Calculated properties

r2SCAN+rVV10 gives the cubic InP(110)/monoclinic Cu2SiS3(010) interface an interface separation energy of 0.648 J m⁻², a closest atomic contact across the interface of 2.18 Å and a dipole-induced potential shift at the interface of -0.496 eV.

r2SCAN+rVV10 predicts that the rhombohedral Bi2Te2S(0001)/hexagonal CdS(0001)A interface has an interface separation energy of 0.253 J m⁻², a closest atomic contact across the interface of 3.23 Å and a dipole-induced potential shift at the interface of -0.354 eV.

r2SCAN+rVV10 gives the defect chalcopyrite ZnIn2Te4(100)/pyrite-type RuSe2(100) interface an interface separation energy of 0.776 J m⁻², a closest atomic contact across the interface of 2.54 Å and a dipole-induced potential shift at the interface of 0.295 eV.

r2SCAN+rVV10 predicts that the monoclinic TaSb2(10-1)/rhombohedral ScBO3(10-14) interface (remark: this method failed a lab check: work of separation) has an interface separation energy of 0.454 J m⁻².

r2SCAN+rVV10 gives the tetragonal GeO2(110)/trigonal BaZnO2(01-12) interface an interface separation energy of 1.71 J m⁻², a closest atomic contact across the interface of 1.78 Å and a dipole-induced potential shift at the interface of 2.42 eV.

r2SCAN+rVV10 with HSE06 band edges gives 1L-LaOBr/1L-In2Se3-tet a conduction band offset (top layer relative to the bottom layer) of 1.62 eV.

r2SCAN+rVV10 with HSE06 band edges predicts that the hexagonal YCuO2(11-22)/orthorhombic CaNb2O4(100) interface, fit 2 has a valence band offset (film relative to the substrate) of -2.09 eV and a conduction band offset (film relative to the substrate) of -0.257 eV.

r2SCAN+rVV10 with HSE06 band edges predicts that P6/mmm NdGa2(0001) on I-42d SiO2(101), fit 3 (remark: this method failed a lab check: a barrier's change between two metals on one substrate; 4f levels left out) has a Schottky barrier to the conduction band of 1.81 eV and a Schottky barrier to the valence band of 6.02 eV.

r2SCAN+rVV10 predicts that the hexagonal CdSe(11-20)/trigonal SiO2(10-11) interface, fit 2 has a closest atomic contact across the interface of 1.88 Å.

HSE06 with spin–orbit coupling predicts that the InP1−xSbx (x = 0.4375)/InP1−xSbx (x = 0.5625) interface, pseudomorphic on InP0.5625Sb0.4375(110) has a conduction band offset (second layer relative to the first layer) of 0.0771 eV, a valence band offset (first layer relative to the second layer) of -0.168 eV, a calculated energy gap of the first layer of 0.494 eV and a calculated energy gap of the second layer of 0.403 eV.

r2SCAN+rVV10 gives the tetragonal HfSiS(001)/monoclinic LaVO4(001) interface (remark: this method failed a lab check: work of separation) an interface separation energy of 0.552 J m⁻².

r2SCAN+rVV10 predicts that I4/mmm BaO2(001) on Pn-3m SiC2N4(110) has an interface separation energy of 0.201 J m⁻², a closest atomic contact across the interface of 2.83 Å and a dipole-induced potential shift at the interface of 0.125 eV.

r2SCAN+rVV10 with HSE06 band edges predicts that the SiC(100) [F-43m]/cubic SiC2N4(100) interface has a valence band offset (film relative to the substrate) of 1.49 eV and a conduction band offset (film relative to the substrate) of -1.85 eV.

r2SCAN predicts that the Be–Si(111) interface has a γ_int of 1.28 J m⁻².

r2SCAN+rVV10 gives the hexagonal Ru(10-11)/cubic C(100) interface a closest atomic contact across the interface of 1.95 Å and a dipole-induced potential shift at the interface of -0.510 eV.

r2SCAN+rVV10 gives the hexagonal Tb(0001)/β-W(111) interface an interface separation energy of 4.17 J m⁻², a closest atomic contact across the interface of 2.96 Å and a contact potential of -1.10 eV.

r2SCAN+rVV10 predicts that the hexagonal SrAgP(0001)/rhombohedral InGaZnO4(11-20) interface has an interface separation energy of 1.25 J m⁻², a closest atomic contact across the interface of 2.33 Å and a dipole-induced potential shift at the interface of -2.41 eV.

r2SCAN gives La3MgN (Pm-3m) a volume of 27.8 Å³ per atom.

r2SCAN+rVV10 with HSE06 band edges gives P-4m2 AlGaAs2(100) [zincblende (110)] on Cm ScAl3N4(010) [wurtzite (11-20)] a valence band offset (film relative to the substrate) of 1.93 eV and a conduction band offset (film relative to the substrate) of -1.36 eV.

r2SCAN+rVV10 gives the β-PbF2(110)/cubic BaZrO3(110) interface an interface separation energy of 1.53 J m⁻², a closest atomic contact across the interface of 2.18 Å and a dipole-induced potential shift at the interface of -0.350 eV.

r2SCAN+rVV10 gives the cubic CaO(100)/tetragonal SnO2(100) interface an interface separation energy of 0.525 J m⁻², a closest atomic contact across the interface of 2.61 Å and a dipole-induced potential shift at the interface of -1.54 eV.

r2SCAN+rVV10 predicts that the cubic Mo3Ge(110)/orthorhombic BeSiN2(010) interface (remark: this method failed a lab check: work of separation) has an interface separation energy of 2.99 J m⁻².

r2SCAN+rVV10 with HSE06 band edges gives the orthorhombic Sb2Se3(100)/orthorhombic FeP2(101) interface a valence band offset (film relative to the substrate) of -0.204 eV and a conduction band offset (film relative to the substrate) of -0.478 eV.

r2SCAN+rVV10 predicts that the TiSi2(010) [Fddd]/tetragonal Nd2O2Te(103) interface, fit 2 has a closest atomic contact across the interface of 1.78 Å and a dipole-induced potential shift at the interface of 1.25 eV.